a shorted capacitor of wurtzite Al0.67Sc0.33N (0001) between Pt(111) electrodes, 8 cation planes thick, ordered alloy with zigzag chains of the rarer cation, fcc Pt strained to fit the film, abrupt single-domain model, polarized from bottom to top, with one added H atom in the bottom electrode, one per 55 Å², neutral cell, planes counted from the interface that the polarization points away from by r²SCAN+rVV10 (remark: not checked against measurements) => average cation Bader charge in cation layer 7 2.23 e, average cation Bader charge in cation layer 8 2.19 e